DFT results

[DFT (PBEsol)] Sr₂AlVO₆ (Fm3̄m): static dielectric constant = 41.0
[PET-OMat-S (machine-learned potential)] Cu₂ZnI₄ (P4̄2m): E_f = -0.45 eV/atom
[HSE06+D3] orthorhombic Sb₂Se₃ (Pnma), -1% equibiaxial strain in (010): calculated band gap = 1.37 eV; vs observed: unstrained Sb2Se3 (orthorhombic, Pnma): band gap = 1.2 eV
[SevenNet-l3i5 (machine-learned potential)] YScRhNi (F4̄3m): volume per atom = 18.4 A^3/atom